First-principles data

amorphous InGaZnO4 with a low mass density of 5.24 g cm⁻³, O atom (neighbours Ga at 1.80 Å (which has 4 O), Zn at 1.92 Å (4 O), Zn at 1.94 Å (2 O); 2.68 Å from the defect) at an O vacancy (charge 0; the missing O was bonded to 1 Ga and 2 Zn; nearest metals Zn at 1.4 Å, Zn at 1.6 Å, Ga at 1.6 Å, Zn at 3.5 Å and Ga at 3.6 Å) | LAK ΔSCF on r²SCAN geometries (remark: not checked against measurements; a learned potential made the glass) | core-level O 1s binding-energy shift (relative to its element's mean in the defect-free film): -0.08 eV